Computed values

| crystal | space group | system | theory | remark | lowest optical phonon at the zone centre (negative if imaginary) [cm⁻¹] |
|---|---|---|---|---|---|
| K2TaBiO6 | Fm-3m | - | DFT (r2SCAN) | - | 95.15 |
| SiGe | P3m1 | - | GFN1-xTB (tight binding) | - | 38.70 |
| AlCoRuNb | P4mm | +2% [001] uniaxial strain, lateral dimensions fixed | DFT (PBEsol) | doubtful: differences from other cells or methods may come from unequal k-meshes, smearings or other settings | 155.5 |
| gallium(III) antimonide (GaSb) | - | biaxially strained by +0.8% in the (110) plane | DFT (LDA) | - | 223.8 |
| indium(III) antimonide (InSb) | - | biaxially strained by +3% in the (001) plane | DFT (PBE) | doubtful: differences from other cells or methods may come from unequal k-meshes, smearings or other settings | 158.2 |
| Zn2SeTe | R3m | +1.5% biaxial strain in the (0001) plane, other dimensions held | DFT (PBEsol) | - | 45.31 |
| VHfO4 | P-4m2 | - | SevenNet-l3i5 (machine-learned potential) | - | -61.80 |
| VHfN2 | Pmmn | - | DFT (PBE) | - | 134.9 |
| Sn2Si3Ge5 | Imm2 | - | GFN1-xTB (tight binding) | - | 42.79 |
| Ag2HfWO6 | C2 | - | PET-OMat-S (machine-learned potential) | - | 65.67 |
| 1T-tin(IV) selenide | P-3m1 | - | rev-vdW-DF2 | - | 120.6 |
| Al3PAs2 | Imm2 | at 3 gigapascals | GFN1-xTB (tight binding) | - | 59.99 |
| GaInPAs | P3m1 | - | GFN1-xTB (tight binding) | - | 38.80 |
| MgZn3S2Se2 | P3m1 | -1.5% uniaxial strain along [0001] | DFT (PBE) | - | 43.82 |
| trigonal tellurium | - | - | PET-OMat-S+D3(BJ) (machine-learned potential) | - | 81.22 |
| LuScSi2O7 | C2 | - | MACE-MPA-0 (machine-learned potential) | - | 117.4 |
| ZnMgO2 | Cmmm | biaxially strained by -1.6% in the (001) plane | DFT (PBE) | - | 68.82 |
| Ti2ZrHfO8 | Pmm2 | uniaxial [001] strain of +2.4% | DFT (PBEsol) | - | -128.9 |
| Ge5Si3 | P3m1 | uniaxial [0001] strain of -2.4% | GFN1-xTB (tight binding) | - | 43.23 |
| yttrium monoaluminate (YAlO3) | R-3c | -3.6% [0001] uniaxial strain, lateral dimensions fixed | DFT (PBEsol) | - | 85.88 |
| InGaTe2 | P63mc | - | PET-OMAD-S+D3(BJ) (machine-learned potential) | - | 22.42 |
| indium(II) telluride (InTe) | - | two-dimensional crystal, at the lattice parameters of InSe | DFT (LDA) | - | 30.69 |
| TiMoN2 | P-6m2 | - | DFT (PBEsol) | - | 180.6 |
| BST 50/50 (BaSrTi2O6) | Fm-3m | uniaxial [111] strain of +3% | rigid-ion Morse (force field) | - | 116.2 |
| Co5Cu3 | Pmm2 | - | EAM (force field) | - | 84.89 |
| GaAs | P63mc | on the lattice of InAs | DFT (LDA) | - | 63.25 |
| 2H-tungsten telluride | P6_3/mmc | - | rev-vdW-DF2 | - | 22.70 |
| GaCr3O | Pm-3m | at 15 gigapascals | DFT (PBEsol) | - | 76.69 |
| CuAu-ordered Ga2SbAs | P-4m2 | +0.5% biaxial strain in the (001) plane | DFT (PBE) | - | 61.17 |
| hexagonal cadmium(II) telluride | - | - | RPBE+D3 | - | 13.86 |
| tetragonal titanium dihydride | - | biaxially strained by -0.5% in the (110) plane | revPBE | - | 1069 |
| CsRbPtCl6 | F-43m | at 2 GPa | PET-MAD-S 1.6 (machine-learned potential) | - | 78.38 |